First-principles data

## tetragonal BaTi2HfO6 in #123, at 16 GPa
r2SCAN results
lattice parameter along the a axis: 3.830 angstrom
cell length c: 7.520 angstrom
density: 7.640 g/cm^3
mean nearest-neighbour (NN) spacing: 2.030 angstrom
shortest O nearest-neighbour distance: 1.815 angstrom
d_max from O to its first coordination shell: 1.945 angstrom

## rhombohedral ZrSn3Te8 in #166
AM05 results
average DOS within approximately ±0.4 eV of the Fermi level: 0.618 states/eV per atom